{"compound": "cubic intermetallic Pd3In", "space_group": "Pm-3m", "system": "+2.4% (110) biaxial strain", "method": "rSCAN", "atomic volume [Å^3/atom]": 16.4}